According to RPA@r2SCAN, LaS2Tl (#10) (P2/m-ordered, unlike-pair fraction 67%) has a relative energy vs. R-3m ordering of 228.5 meV/atom.